DFT results

crystal	symmetry	functional	formation energy [eV/atom]	measured
tetragonal CaPrCoO4	I4mm	r²SCAN+U	-2.69	-
SrCoTc2O6	R3	r²SCAN+U	-1.96	-
orthorhombic LaAuGa2	Cmcm	r²SCAN+rVV10	-0.75	-
cubic Y3Al	Pm-3m	PBE	-0.19	-
Li2VCl4	Imma	r²SCAN+U	-1.87	-
rhombohedral LiCu3Si	R3m	r²SCAN	-0.13	-
CsCl-type PdAl	-	PBE	-0.86	PdAl (phase not stated): formation enthalpy -180 kJ/mol, or -0.95 eV/atom
monoclinic CsNaCdO2	C2/m	r²SCAN	-1.29	-